According to r²SCAN+rVV10//rev-vdW-DF2, the reaction Ni(iPr-dad)2* → Ni(iPr-dad)* + iPr-dad* on Ni/Si-terminated NiSi(010) (axes b < a < c) (iPr-dad: 1,4-diisopropyl-1,4-diazabutadiene) (remark: this method puts whole depositions too far uphill; the surface itself rearranges) has an energy of reaction with all species adsorbed separately of -2.85 eV.
At the r²SCAN+rVV10//rev-vdW-DF2 level, the reaction Ti(CH3CH(CH3)O)* → Ti(CH3C(CH3)O)* + H* on Si/Ti-terminated C54-TiSi2(131) (axes a < b < c) (remark: this method puts whole depositions too far uphill) shows an energy of reaction with all species adsorbed separately of 0.37 eV.
At the r²SCAN+rVV10 level, the reaction O-H* + (O)2Ta(NMe2)3* → (O)3Ta(NMe2)2* + HNMe2 (later ligand exchange; following O-H* + Ta(NMe2)5 → O-Ta(NMe2)4* + HNMe2 and then O-H* + O-Ta(NMe2)4* → (O)2Ta(NMe2)3* + HNMe2; the grafted Ta is bonded to two O of the surface) on a-SiO<sub>2</sub> (4.1 OH/nm²) (1.45 nm² cell) (remark: not checked against measurements; one patch of a glass that a learned potential made) shows a reaction energy to the separated products of 0.58 eV, a reaction energy with the products still adsorbed of -0.26 eV and an energy change on desorption of the product molecule (adsorbed → gas) of 0.83 eV.
At the rev-vdW-DF2//r²SCAN+rVV10 level, the etch step (*AsH)(*Br)2GaBr → the surface without it + GaBr3(g) (GaBr3 leaving; once the site has reacted with 3 HBr) on In<sub>0.5</sub>Ga<sub>0.5</sub>As(110) at zero adsorbate coverage (1.46 nm² cell) (remark: not checked against measurements; the alloy is an ordered stand-in) shows a reaction energy including product desorption of 1.42 eV.